DFT results

## Ag₂CuAl₂ [Immm], (001) plane strained biaxially by +0.5%
EAM (force field) results
remark: doubtful: it relaxed to a cell whose proportions differ from the given one's by over 8%
strain-induced change in total energy: 0.437 meV atom⁻¹
mean biaxial stress (tension positive): 0.885 GPa

## TaW₆ [C2/m], (001) plane strained biaxially by -3.6%
r2SCAN results
strain-induced change in total energy: 76.67 meV atom⁻¹
mean biaxial stress (tension positive): -21.86 GPa

## MnCoNi₂ [Pmmm], ε = -4.5% along [001], all other strain components zero
PBE results
remark: doubtful
strain-induced change in total energy: 26.53 meV atom⁻¹

## sodium metasilicate (Na₂SiO₃) [Cmc2₁], (010) plane strained biaxially by -2.4%
PBEsol results
strain-induced change in total energy: 5.915 meV atom⁻¹
mean biaxial stress (tension positive): -2.930 GPa

## lithium hydroxide (LiOH) [R3m], -3% [0001] uniaxial strain
PBE results
strain-induced change in total energy: 2.104 meV atom⁻¹
uniaxial stress (tension positive): -2.838 GPa

## Sc2TaNbRu4Si4 [Pm], +3.38% shear strain between [001] and [100]
PET-MAD-S 1.6 (machine-learned potential) results
strain-induced change in total energy: 4.429 meV atom⁻¹
σ_shear: 2.755 GPa

## Ta4WC5 [I4/m], +3% uniaxial strain along [001]
PET-OMAD-S (machine-learned potential) results
strain-induced change in total energy: 15.85 meV atom⁻¹
uniaxial stress (tension positive): 15.05 GPa

## CdMnSSe [R3m], -2% biaxial strain in the (0001) plane
SevenNet-0 (machine-learned potential) results
strain-induced change in total energy: 6.416 meV atom⁻¹
mean biaxial stress (tension positive): -2.482 GPa

## GeSi₂O₆ [C2], +2.4% [001] uniaxial strain
PBEsol results
strain-induced change in total energy: 1.802 meV atom⁻¹
uniaxial stress (tension positive): 2.116 GPa

## CuGa₅Se₈ [P4̄2m], -2.4% [110] uniaxial strain
PET-MAD-S 1.6 (machine-learned potential) results
strain-induced change in total energy: 3.838 meV atom⁻¹
uniaxial stress (tension positive): -2.134 GPa

## titanium diselenide (TiSe₂), atomically thin sheet, -1% in-plane biaxial strain
PET-OMAD-S (machine-learned potential) results
strain-induced change in total energy: 1.495 meV atom⁻¹
mean in-plane stress (σxx + σyy)/2 (negative in compression): -0.704 N/m

## rhombohedral antimony [R3̄m], +0.5% [112̄0] uniaxial strain
PET-MAD-S 1.6 (machine-learned potential) results
strain-induced change in total energy: 0.125 meV atom⁻¹
uniaxial stress (tension positive): 0.264 GPa

## BST50 (BaSrTi₂O₆) [Amm2], +3% [010] uniaxial strain
rigid-ion Morse (force field) results
remark: doubtful
strain-induced change in total energy: 4.509 meV atom⁻¹
uniaxial stress (tension positive): 3.782 GPa

## CuPt-type InGaP₂, +1.5% biaxial (0001) strain at constant perpendicular cell length
GFN1-xTB (tight binding) results
strain-induced change in total energy: 5.256 meV atom⁻¹
mean biaxial stress (tension positive): 2.283 GPa

## In₂MnSnTe₄ [I4̄2m], (001) plane strained biaxially by -0.8%
MACE-MPA-0 (machine-learned potential) results
strain-induced change in total energy: 0.306 meV atom⁻¹
mean biaxial stress (tension positive): -0.184 GPa

## AlBN₂ [P4̄m2], (001) plane strained biaxially by -2.4%
LDA results
strain-induced change in total energy: 15.58 meV atom⁻¹
mean biaxial stress (tension positive): -13.54 GPa

## Na₄BrCl₃ [Pm3̄m], (001) plane strained biaxially by +4.5%
PET-MAD-S 1.6 (machine-learned potential) results
strain-induced change in total energy: 15.13 meV atom⁻¹
mean biaxial stress (tension positive): 2.048 GPa

## Hf₂ZrNbO₈ [P4̄m2], (001) plane strained biaxially by +2.4%
PET-OMat-S (machine-learned potential) results
strain-induced change in total energy: 20.94 meV atom⁻¹
mean biaxial stress (tension positive): 12.03 GPa

## Na₂TiWO₆ [R3], -1.5% [112̄0] uniaxial strain
SevenNet-l3i5 (machine-learned potential) results
strain-induced change in total energy: 1.447 meV atom⁻¹
uniaxial stress (tension positive): -2.672 GPa

## C49-titanium disilicide, +1.5% biaxial (010) strain at constant perpendicular cell length
PET-MAD-S 1.6 (machine-learned potential) results
strain-induced change in total energy: 6.932 meV atom⁻¹
mean biaxial stress (tension positive): 5.129 GPa

## CuFe₇C₂ [P4/mmm], (001) plane strained biaxially by -1.5%
PET-OMat-S (machine-learned potential) results
strain-induced change in total energy: 6.394 meV atom⁻¹
mean biaxial stress (tension positive): -6.721 GPa

## SnGeSi₆ [R3m], (0001) plane strained biaxially by +2.4%
PBEsol results
strain-induced change in total energy: 13.90 meV atom⁻¹
mean biaxial stress (tension positive): 4.090 GPa

## SnSi2O6 [C222], -2.4% uniaxial strain along [010]
rigid-ion Morse (force field) results
strain-induced change in total energy: 1.958 meV atom⁻¹
uniaxial stress (tension positive): -1.503 GPa

## TiNiCu₂Al₈ [P422], +2.4% biaxial (110) strain at constant perpendicular cell length
SevenNet-l3i5 (machine-learned potential) results
strain-induced change in total energy: 10.09 meV atom⁻¹
mean biaxial stress (tension positive): 4.173 GPa